rhombohedral BaSrSeS [R3m, No. 160] by a calculation of effective masses (r²SCAN on HSE06's structure, without spin-orbit coupling) → hole mass in the lightest direction 0.98 mₑ, hole mass in the heaviest direction 0.99 mₑ, holes' distance to the next band at their edge 0.00 eV, least vertical distance from the electrons' band to the next, near its edge, in r2SCAN 2.68 eV, holes' least distance to the next band, among the states near their edge 0.00 eV, distance from the electrons' edge to the other spin's 0.00 eV
orthorhombic BaPbAl4O8 [Imm2, No. 44] by a calculation of effective masses (r²SCAN on HSE06's structure, without spin-orbit coupling) → hole mass in the lightest direction 4.99 mₑ, hole mass in the heaviest direction 6.43 mₑ, holes' distance to the next band at their edge 0.89 eV, electrons' least distance to the next band, among the states near their edge 0.71 eV, holes' least distance to the next band, among the states near their edge 0.60 eV
antiperovskite K3OCl by a calculation of effective masses (r²SCAN on HSE06's structure, without spin-orbit coupling) → hole mass in the lightest direction 1.87 mₑ, hole mass in the heaviest direction 1.87 mₑ, holes' distance to the next band at their edge 0.00 eV, electrons' least distance to the next band, among the states near their edge 1.88 eV, holes' least distance to the next band, among the states near their edge 0.00 eV, mean mass of the heavier carrier in r2SCAN 1.87 mₑ
cubic Zn4TeO7 [F-43m, No. 216] by a calculation of effective masses (r²SCAN on HSE06's structure, without spin-orbit coupling) → hole mass in the lightest direction 3.88 mₑ, hole mass in the heaviest direction 3.88 mₑ, holes' distance to the next band at their edge 0.09 eV, electrons' least distance to the next band, among the states near their edge 4.94 eV, holes' least distance to the next band, among the states near their edge 0.00 eV